Calculated properties

Sc2RhPd (P4/mmm) | DFT (r2SCAN) | V/N: 17.2 A^3/atom
monoclinic Y2Si2Se7 (C2/m) | SevenNet-l3i5 (machine-learned potential) | V/N: 29.2 A^3/atom
hexagonal LaZrNi4Ga2 (P-6m2) | MACE-MPA-0 (machine-learned potential) | V/N: 16.3 A^3/atom
trigonal diiron silicide (P-3m1) | hybrid DFT (HSE06) (remark: doubtful: the cells may be in different spin or electronic states, so their differences needn't come from the stated change) | V/N: 11.8 A^3/atom
triclinic AgAuAlAsS4 (P1) | DFT (r2SCAN) | V/N: 22.3 A^3/atom
orthorhombic Nb2TiMo (Cmm2) | MACE-MPA-0 (machine-learned potential) | V/N: 17.3 A^3/atom
monoclinic Ga4N3P (Pm) | DFT (PBEsol) | V/N: 13.3 A^3/atom
orthorhombic TiTaMo2 (Pmmm) | hybrid DFT (HSE06) | V/N: 16.1 A^3/atom
trigonal Mg3Cd2ZnTe6 (P3m1) | DFT (r2SCAN) | V/N: 33.4 A^3/atom
CaCd2La (Fm-3m) | DFT (PBEsol) | V/N: 27.9 A^3/atom
tetragonal Fr5CuO2Se (P4/mmm) | r2SCAN+D3(BJ)-ATM | V/N: 38.1 A^3/atom
In8Bi3P5 (I-4m2) | PET-OMat-S (machine-learned potential) | V/N: 31.2 A^3/atom